First-principles data

Q: What does HSE06 hybrid DFT give for trigonal Cd4Hg2S3Se3 (P3m1)?
A: The theoretical smallest direct gap is 0.956 eV.

Q: What does HSE06 hybrid DFT give for rhombohedral Al2NP (R3m)?
A: The theoretical smallest direct gap is 0.321 eV and the direction-averaged hole mass mh (harmonic mean) is 0.355 m_e.